Calculated properties

With r2SCAN, we obtain for the (01-12) surface of Hf6Zn7 (space group R-3m) a surface energy of 1.90 J/m2.

Calculations on Ag2HgSiTeS3 (space group Cm) with r2SCAN+rVV10 yield a magnetic moment of 0.00 μB/atom.

With r2SCAN+DMFT at 600 K with a fixed double counting, we obtain for Mn2VGe (space group Fm-3m) (double counting: fixed, kelvin: 600) a magnetic ions' share of the states at the poorer edge of the gap by DMFT, taken as 0 if there is no gap or a wide band sets it of 0.00 %.

With derived from r2SCAN and from AFQMC on cohesion (with the RPA's size correction), we obtain for tetragonal Li2PbSiO4 (space group I-42m) a cohesive energy per volume by AFQMC of 0.449 eV/Å³.

Calculations on cubic calcium vanadium oxide Ca6VO8 (space group Fm-3m) with HSE06 yield a calculated band gap of 3.04 eV.

With r2SCAN, we obtain for rhombohedral barium palladium carbide Ba3Pd7C2 (space group R-3m) a formation energy of -0.21 eV/atom.

Calculations on orthorhombic perovskite GdGaO3 with HSE06 yield a calculated band gap of 5.71 eV.

With r2SCAN, we obtain for ScTi2N2 (space group C2/m) a shear modulus of 129 GPa and a Young's modulus of 315 GPa.

Calculations on the (211) face of cubic La-Ni-Ga compound La12Ni6Ga (space group Im-3) (spin-unpolarized) with r2SCAN yield a work function of 2.69 eV.

Calculations on dolomite-type SrSn(BO3)2 (space group R-3) with AFQMC on cohesion (against r2SCAN) yield a correction by AFQMC to the cohesive energy of -0.04 eV per atom.

Calculations on ScAuPb (space group F-43m) with the RPA on a second structure type (on r2SCAN's orbitals) yield a relative energy of the ZrBeSi-type form by the RPA of 107 meV per atom and an absolute RPA energy difference from the ZrBeSi-type form of 107 meV per atom.

Calculations on cubic C (space group Fd-3m) with HSE06 yield a calculated band gap of 5.31 eV. In experiments on it, the band gap is 5.4 eV (diamond, 298 K).